Simulation summary

Calculations on Zr₃Pt₂CuIn₂Sb (space group I4̄m2) (temperature: 300, doping: 20) with scattering in proportion to the density of states in r²SCAN with spin-orbit coupling yield a Seebeck coefficient with 10²⁰ electrons per cm³ at 300 K, with scattering in proportion to the density of states of -98 μV/K and a Seebeck coefficient with 10²⁰ holes per cm³ at 300 K, with scattering in proportion to the density of states of 148 μV/K.

With scattering in proportion to the density of states in r²SCAN with spin-orbit coupling, we obtain for PtAs2 (space group Pa-3) (temperature: 300, doping: 20) a Seebeck coefficient with 10²⁰ electrons per cm³ at 300 K, with scattering in proportion to the density of states of -16 μV/K and a Seebeck coefficient with 10²⁰ holes per cm³ at 300 K, with scattering in proportion to the density of states of 100 μV/K.

With scattering in proportion to the density of states in r²SCAN with spin-orbit coupling, we obtain for the potassium zirconium nitride KZr₂N₃ (space group P3̄m1) (temperature: 300, doping: 20) a Seebeck coefficient with 10²⁰ electrons per cm³ at 300 K, with scattering in proportion to the density of states of -147 μV/K and a Seebeck coefficient with 10²⁰ holes per cm³ at 300 K, with scattering in proportion to the density of states of 118 μV/K.

With Boltzmann transport with scattering in proportion to the density of states (r²SCAN's bands fitted to HSE06's, with spin-orbit coupling), we obtain for NbPtAl (space group F-43m) (temperature: 300, bands: hse06, doping: 20) a Seebeck coefficient with 10²⁰ electrons per cm³ at 300 K, with scattering in proportion to the density of states of -24 μV/K and a Seebeck coefficient with 10²⁰ holes per cm³ at 300 K, with scattering in proportion to the density of states of 7 μV/K.